L21 MnCo$_2$Si
functional: HSEsol
M$_{tot}$ per cell: 40.43 μB
largest single-site spin moment (m$_{max}$): 3.439 μB
experimental value: ordered moment = 3.57 μB (Heusler, for Mn)

ZrRhSn (space group P-62c), Pb substituting for Sn, 1 in 12
functional: HSE06
substitution energy: 0.89 eV